DFT results

According to r²SCAN, Cu3AlCo6W2 (space group I4mm) (remark: doubtful) has a net magnetic moment μ of 0.45 μB/atom.
According to AM05, Mn3Al2Hf (space group P4/mmm) (sheared by +5.4% between the [100] and [001] axes) has a net magnetic moment μ of 1.21 μB/atom.